First-principles data

formula & space group & case & method & remark & result \\
\hline
interstitial H in amorphous In-Ga oxide (In:Ga = 3:1) & - & 180-atom sample no. 7, Fermi level at the conduction band minimum, against ½H2 & HISS & a learned potential made the glass; the activation energy is too high, to judge by measurements & lowest formation energy plus long-range migration barrier (charge +1) 0.25 eV \\
gaseous Cu(acac)(NH3) & - & name: (acetylacetonato)(ammine)copper & binary-encounter-Bethe (BEB) theory on G0W0 levels//ωB97X-D3(BJ) & not checked against measurements & total electron-impact ionization cross section at 8 eV 0.116 Å²; total electron-impact ionization cross section at 10 eV 0.843 Å²; total electron-impact ionization cross section at 12 eV 1.86 Å²; total electron-impact ionization cross section at 15 eV 4.06 Å²; total electron-impact ionization cross section at 20 eV 8.79 Å²; total electron-impact ionization cross section at 30 eV 15.9 Å² \\
B-Ta$_{2}$O$_{5}$ & - & palladium on the tantalum site (Pd$_{Ta}$) & DD-RSH-CAM & - & distance from the Pd atom to its nearest neighbour, O (charge +1) 1.88 Å; displacement of the Pd atom from the lattice site (charge +1) 0.23 Å; distance from the Pd atom to its nearest neighbour, O (charge 0) 1.91 Å; displacement of the Pd atom from the lattice site (charge 0) 0.20 Å; distance from the Pd atom to its nearest neighbour, O (charge -1) 1.91 Å; displacement of the Pd atom from the lattice site (charge -1) 0.18 Å \\
initially bare Si(100), with buckled dimers (p(2×2)), then modified (added Br: 10.2 per nm²) & - & recoil ejection of Br from the surface, kick along the outward normal to the Br atom, which has 1 Br-Si bond to the surface and is outermost, 1.18 nm² cell at 0 K, one trajectory after a recoil of 3.014 eV, the departing fragment being the kicked atoms with any ligands that hung on them, less any that have broken away & r²SCAN molecular dynamics & - & rise of the departing fragment (at 375.07 fs) 3.52 Å \\
ZnO in the flat-layer P6_3/mmc-type hexagonal structure (planarity imposed), 8.33% of cation sites occupied by Be & - & clamped to the wurtzite phase's (0001) plane at +2% biaxial strain, one quasi-random Zn44Be4O48 cell & HSE06 on r²SCAN+rVV10 geometries & not checked against measurements & highest filled level relative to the wurtzite film's (aligned at the anions) 0.13 eV; lowest empty level relative to the wurtzite film's (aligned at the anions) 0.34 eV \\
α-Al$_{2}$O$_{3}$ & - & carbon on the oxygen site (C$_{O}$), net spin 1 μB at charge -1 and 0 μB at charge -2, in a metastable form at charge -1 & HISS & this method missed its lab check & transition level above valence band (-1/-2) 4.92 eV; transition level below conduction band (-1/-2) 4.52 eV \\
MgZnO$_{2}$ (Pmc21) with 12.5% of the Mg sites occupied by Hf (2.6×10²¹ cm⁻³) & - & ordered alloy, periodic array of neutral dopants, at the undoped r2SCAN lattice, site symmetry m, no spin-orbit coupling & HSE06 on r²SCAN geometries & not checked against measurements; the host is distorted throughout the cell & calculated mean energy of the lowest impurity band in the gap (above the valence band edge) 0.12 eV; calculated bottom of the lowest impurity band in the gap (above the valence band edge) 0.02 eV; calculated top of the lowest impurity band in the gap (above the valence band edge) 0.20 eV; filling of the lowest impurity band in the gap 100 %; share on Hf of the lowest impurity band in the gap 0.0 %; share on Hf's neighbors of the lowest impurity band in the gap 3 % \\
h-BN & P63/mmc & Be on B's site next to a vacancy of N, at the measured lattice, charge +1, spin 1/2, about Cs symmetry, nucleus: N with 3 B at 1.38 to 1.48 Å, 1.38 Å from the atom with the most spin, mean of 2 alike, the higher in isotropic coupling's size of 2 such & HSE06 & this charge is never the stable one & isotropic ¹⁴N hyperfine coupling a 7.07 MHz; axial ¹⁴N hyperfine coupling b (A∥ = a + 2b) 2.23 MHz; net spin on the atom (in its Voronoi cell) 0.026 electrons; net s spin on the atom (in its PAW sphere) 0.003 electrons; net p spin on the atom (in its PAW sphere) 0.017 electrons \\
4H-SiC & #186 & vacancy on the carbon sublattice paired with nitrogen on the carbon site (V$_{C}$–N$_{C}$), on the hexagonal site of C and the quasi-cubic site of C, net spin 0 μB at charge +1 and 1 μB at charge 0, in a metastable form at charge 0 & HSE06 & such values missed their lab check & emission width at 0 K (hole capture at charge 0) 0.38 eV \\
3.12 cat.% Ga + 3.12 cat.% Sc co-doped tetragonal Hf$_{0.5}$Zr$_{0.5}$O$_{2}$ (P42/nmc) with compensating O vacancies on 1.56% of O sites & - & stress-free, one quasi-random Hf15Zr15GaScO63 cell & r²SCAN+rVV10 & the tetragonal cell is distorted, and is tetragonal only on average & density 8.080 g/cm³; effective polar phonon frequency 221 cm-1 \\
InGaZnO$_{4}$ (space group R3m) with 4% Sb substitution on the In sublattice (4.9×10²⁰ cm⁻³) & - & crystal with Ga and Zn in separate layers, periodic array of neutral dopants, at the undoped r2SCAN lattice, no spin-orbit coupling & LAK on r²SCAN geometries & not checked against measurements & shift of the valence band edge on doping (aligned at the host's cores) -0.004 eV; spectral weight kept by the valence band edge 100 %; share of the valence band edge on Sb 0.0 % \\
amorphous In-Ga oxide (In:Ga = 2:1) & - & Ga atom (neighbours O at 1.81, 1.86, 1.92 and 1.97 Å; nearest metal Ga at 2.85 Å; 3.72 Å from the defect) at an O vacancy (charge +2; the missing O was bonded to 2 In and 1 Ga; nearest metals Ga at 2.0 Å, In at 2.3 Å, In at 2.5 Å, Ga at 2.7 Å and In at 3.0 Å) & HSE06 on r²SCAN geometries & such values missed their lab check; a learned potential made the glass & quadrupole coupling C_Q of ⁷¹Ga -26.8 MHz; field-gradient asymmetry η 0.79 \\
an O vacancy holding two H in amorphous In-Ga-Zn oxide (In:Ga:Zn = 1:4:1) & - & - & r²SCAN & a learned potential made the glass; not checked against measurements & standard deviation over sites of the lowest single-hop barrier (charge 0, H moves among the metals) 0.33 eV \\
shorted capacitor of tetragonal (P4mm) BaTiO$_{3}$ (001) on SrO-ended SrRuO$_{3}$(001) and under SrO-ended SrMoO$_{3}$(001) & - & 17 cation planes thick, ending in TiO2, cubic perovskite SrRuO3 and cubic perovskite SrMoO3 strained to fit the film, abrupt single-domain model, polarized away from the top interface & r²SCAN+rVV10 & not checked against measurements & out-of-plane strain in the film's middle (relative to the bulk at the same in-plane lattice) -0.3 %; mean out-of-plane polar cation-anion offset in the bulk 0.14 Å \\
gas-phase dissociation ZrF3(NMe2) → ZrF3 + NMe2 & - & - & CCSD(T)//ωB97X-D3(BJ) & not checked against measurements & bond dissociation energy at 0 K 3.96 eV \\
p(2×2) buckled-dimer model of the bare Si$_{0.5}$Ge$_{0.5}$(100) surface & - & one impact of a neutral 15 eV Ar atom, incident along the normal, aimed at a point 0.1 Å from the highest atom, which is Ge, on a line that passes 0.09 Å from Ge at the top and 1.84 Å from Ge 1.7 Å below the top, slab at 0 K, at the moment of the greatest force on the projectile & RPBE on r²SCAN geometries & not checked against measurements; one trajectory, not a mean & potential energy (relative to the slab at rest and the projectile far away) 9.81 eV \\